We ran PBEsol (partly with r2SCAN force constants) + T-matrix and Boltzmann transport on a substitutional Mg impurity at the C site in 3C-silicon carbide (neutral, off-site Mg, vacancy–interstitial-like, defect concentration 1×10²⁰ cm⁻³) (remark: the same calculation in r2SCAN missed its lab check; may not be converged in the phonon mesh; from a small supercell, whose images affect the defect strongly) and found that its κph at T = 200 K is 201 W/m·K, its κph at T = 400 K is 119 W/m·K and its κph at T = 600 K is 88.3 W/m·K.